First-principles data

Within DFT (PBEsol), FeMn₄Ni₄Pt (No. 99) is found to have a lowest optical phonon at the zone centre (negative if imaginary) of 74.07 cm⁻¹.
Within r2SCAN meta-GGA, Cl₃Cu₄I (No. 215) is found to have a computed band gap of 1.02 eV.
Li₆P₂SeTe₇ (No. 6) was studied in PET-OMat-S (machine-learned potential), where its elastic Debye temperature equals 149.6 K.
Within HSEsol, the neutral Se self-interstitial in AsCuSe₂ (No. 62) (32-atom cell) is found to have a computed widest gap near the Fermi level of 0.628 eV and a computed gap between filled and empty levels of 0.628 eV.
Within r2SCAN meta-GGA, Ge substituting for Si in Ni6BSi2 (P31m) (1 in 6) is found to have a lattice constant a of 6.069 Å, a lattice constant c of 2.853 Å, a mean distance from the doped site to its 9 nearest neighbours of 2.393 Å and a change in volume per atom of 1.066 %.
A film, in (100) orientation, of Al₂HfTa₂ (about 11 Å thick (on the ordered crystal's own axes)) was studied in DFT (PBEsol), where its work function equals 4.21 eV.
Within r2SCAN meta-GGA, a substitutional Zr impurity at the Y site (8-fold site) in GaPd₂Y₃ (No. 123) (1 in 12) is found to have a substitution energy of 0.79 eV.
Within DFT-LDA, the (10-10) surface of Y3NiGa3Si2 (P-62m) (11.8 Å film) is found to have a work function of 3.31 eV.